PbTi2SnO6 (space group Amm2, No. 38) by DFT-r2SCAN => shear modulus μ 44 GPa, E 111 GPa
YSc2Zn9 (space group R-3m) by DFT-r2SCAN => shear modulus μ 54 GPa, E 135 GPa
ThUC2 (space group R-3m) by DFT-r2SCAN => shear modulus μ 74 GPa, E 189 GPa
LiMn3O6 (space group C2/m) by DFT-r2SCAN => shear modulus μ 47 GPa, E 116 GPa
AsPO5 (space group P41212, No. 92) by DFT-r2SCAN => shear modulus μ 66 GPa, E 169 GPa
Ti4ZnGa3 (space group Fmmm, No. 69) by DFT-r2SCAN => shear modulus μ 69 GPa, E 176 GPa
Ca8Ga8O19 (space group Cm) by DFT-r2SCAN => shear modulus μ 67 GPa, E 174 GPa
double perovskite Ba2MgMoO6 by r²SCAN+U => shear modulus μ 82 GPa, E 204 GPa
Mg2InTaO6 (space group R3, No. 146) by r²SCAN+rVV10 => shear modulus μ 88 GPa, E 225 GPa
PrBi3Se6 (space group P21/m, No. 11) by r²SCAN+rVV10 => shear modulus μ 17 GPa, E 45 GPa
Heusler Co2MnSb by DFT-r2SCAN => shear modulus μ 89 GPa, E 231 GPa
ordered Hg0.2Cd0.8S (space group I-4m2, No. 119) by DFT-r2SCAN => shear modulus μ 17 GPa, E 45 GPa
Te5O4F22 (space group I41/a) by DFT-r2SCAN => shear modulus μ 4 GPa, E 9 GPa
CsSbS2 (space group P21/c, No. 14) by DFT-r2SCAN => shear modulus μ 8 GPa, E 21 GPa
PdGe2 (space group Pnnm, No. 58) by DFT-r2SCAN => shear modulus μ 48 GPa, E 126 GPa
Ba3InN (space group Amm2, No. 38) by DFT-r2SCAN => shear modulus μ 9 GPa, E 24 GPa